Hf<sub>5</sub>Te<sub>4</sub> (space group I4/m) / r²SCAN / net spin moment: 0.00 μ_B/atom
CsGePt<sub>2</sub>Sn (space group I4mm) / GGA-PBEsol / resistivity–MFP product: 26.8 10⁻¹⁶ Ω m² / resistivity times electron mean free path along the axis where the product is smallest: 20.9 10⁻¹⁶ Ω m² / resistivity–mean free path product along the least favorable axis: 61.5 10⁻¹⁶ Ω m² / current spin polarisation (positive for majority spin): 0.00 %
SnHgCs2Te4 (space group I-42m, No. 121), temperature: 300 / Boltzmann equation in PET-MAD, on a structure that the potential relaxed and DFT didn't / ratio of coherences' conductivity κ<sub>C</sub> to total lattice thermal conductivity at 300 K (Boltzmann equation, machine-learned force field): 11.89 % / MLIP-BTE ratio of four-phonon to total scattering for heat-conducting modes at T = 300 K: 13.3 % / phonon mean free path at 50% cumulative lattice thermal conductivity at 300 K (BTE, machine-learning potential): 10.9 nm / phonon thermal conductivity along a at 300 K from the BTE with MLIP force constants: 0.41 W m⁻¹ K⁻¹ / BTE-calculated LTC along the b axis at 300 K using a machine-learning force field (MLFF): 0.41 W m⁻¹ K⁻¹ / κ<sub>L</sub>,c(300 K) from MLIP + phonon BTE: 0.86 W m⁻¹ K⁻¹
BiRhTi (100) surface (space group F-43m) / r²SCAN (remark: may be polar) / surface formation energy: 1.72 J/m^2